## Mo(110) with one threefold-site O atom per two top-layer Mo atoms (2×1 periodicity), O atom (bonded to H and C, and to 2 Mo of the surface) of intact adsorbed iPrOH, adsorbed at an areal density of 0.89/nm²
r²SCAN ΔSCF on r²SCAN+rVV10 geometries results
binding energy of the O 1s photoemission line (zero at the Fermi level, calibrated using one measured line): 533.61 eV